Calculated properties

Q: What does SevenNet-l3i5 (machine-learned potential) give for orthorhombic Mn2Ni3Co5 (space group Amm2, no. 38) (remark: without LO-TO splitting)?
A: The ω_max(Γ) is 332 cm^-1.

Task: estimate the PET-OMat-S (machine-learned potential) result for monoclinic In2TlNaCl4 (space group P2/m, no. 10) (remark: without LO-TO splitting).
Answer: ω_max(Γ) 164 cm^-1

Q: What does HSE06 hybrid DFT give for cubic Cu3BeTe4 (space group P-43m, no. 215) (remark: without LO-TO splitting)?
A: The ω_max(Γ) is 475 cm^-1.

Task: estimate the r2SCAN meta-GGA result for Mn2NiPd (space group P4/nmm) (remark: not the ground state; doubtful: it relaxed to a cell whose proportions differ from the given one's by over 8%; without LO-TO splitting).
Answer: ω_max(Γ) 252 cm^-1

Task: estimate the MACE-MPA-0 (machine-learned potential) result for V7Ir (space group I4/mmm) (remark: without LO-TO splitting).
Answer: ω_max(Γ) 256 cm^-1

Q: What does PET-OMat-S (machine-learned potential) give for orthorhombic Ga6Fe6Mn (space group Immm, no. 71) (remark: without LO-TO splitting)?
A: The ω_max(Γ) is 303 cm^-1.

Q: What does DFT (PBEsol) give for Mg2CdZn2O5 (space group I-4m2) (remark: without LO-TO splitting)?
A: The ω_max(Γ) is 611 cm^-1.

Q: What does MACE-MPA-0 (machine-learned potential) give for tetragonal CrGeO4 (space group P-42_1m, no. 113) (remark: without LO-TO splitting)?
A: The ω_max(Γ) is 671 cm^-1.

Q: What does HSE06+D3(BJ) give for monoclinic C3H6N2S (space group P2_1/c, no. 14) (at p = 2 GPa) (remark: doubtful: the cell isn't fully relaxed; without LO-TO splitting)?
A: The ω_max(Γ) is 3581 cm^-1.

Q: What does PET-OMat-S (machine-learned potential) give for rhombohedral CrVTa3N5 (space group R3m, no. 160) (remark: without LO-TO splitting)?
A: The ω_max(Γ) is 618 cm^-1.

Task: estimate the r2SCAN+D3(BJ) result for triclinic C7H7Cl2CuN7 (space group P-1, no. 2) (remark: without LO-TO splitting).
Answer: ω_max(Γ) 3182 cm^-1

Task: estimate the r2SCAN+D3(BJ) result for C24H12 (space group P21/c) (remark: without LO-TO splitting).
Answer: ω_max(Γ) 3196 cm^-1